With RPBE, we obtain for palladium diffusion along the Σ5 (210)[001] symmetric tilt grain boundary in fcc copper (remark: the same calculation in r2SCAN missed its lab check) a ΔE_sub of Pd relative to the most stable Pd state there of 0.00 eV, an energy of the Pd_Cu–V_Cu pair relative to the most stable Pd state there of 0.35 eV and an energy of interstitial or interstitialcy Pd above the most favourable Pd configuration there of 0.21 eV.